Compound & Symmetry & System & Functional & Remark & Minimum stable charge [e] \\
\hline
monoclinic HfO2 & P21/c & Ba on Hf's site next to Sc on Hf's site & hybrid DFT (HSE06) & shallow levels aren't counted & -3 \\
α-quartz SiO2 & - & complex of a carbon-for-silicon substitution and a sulfur-for-oxygen substitution & hybrid DFT (HSE06) & C_Si–S_O(-2) can rearrange into a lower defect; some electrons of C_Si–S_O(-2) may be the host's own; C_Si–S_O can rearrange into a lower defect; the host may rearrange around C_Si–S_O(-2); shallow levels aren't counted & -2 \\